First-principles data

Pt3NiNb4 (space group Fmm2, orthorhombic) by LDA (remark: doubtful: it includes the strain energy of another functional's geometry) => mixing enthalpy with respect to Pmma NbPt and Pmma NbNi 18.45 meV per atom